| Crystal | Case | Functional | Remark | H binding energy relative to interstitial H 5.8 Å into a-InGaZn4O7, positive if bound, EF at midgap of a-InGaZn4O7 [eV] | H binding energy relative to interstitial H 5.8 Å into a-InGaZn4O7, positive if bound, EF at the CBM of a-InGaZn4O7 [eV] |
|---|---|---|---|---|---|
| an O vacancy with added H near the interface of amorphous HfO2 on amorphous InGaZn4O7 | 0.9 Å into the amorphous InGaZn4O7 from interface 2 | DFT (r2SCAN) | one site in one model; the passivant doesn't stay bonded at the defect; a nearby site is lower; a lower state of another sort isn't counted; includes a wider rearrangement of the stack; not checked against measurements | 1.66 | 1.22 |